{"compound": "(001)-oriented SnF4 surface", "system": "reaction Sn* + F* + CH3COOH(g) → Sn(CH3COO)* + HF(g) at a top Sn atom (originally bonded to 6 F), surface unit cell of 1.65 nm²", "method": "ωB97M-V//r²SCAN+rVV10", "remark": "not checked against measurements", "reaction energy of the ligand's uptake [eV]": -0.26}
{"compound": "gallium(III) phosphide", "system": "substitutional Pd on the Ga site, charge 0, spin 3/2, about Td symmetry, nucleus: Ga with 4 P at 2.36 Å, 5.45 Å from the atom with the most spin, mean of 6 alike", "method": "r²SCAN on HSE06 geometries", "remark": "the ground state is unsure", "net spin on the atom (in its Voronoi cell) [electrons]": 0.000}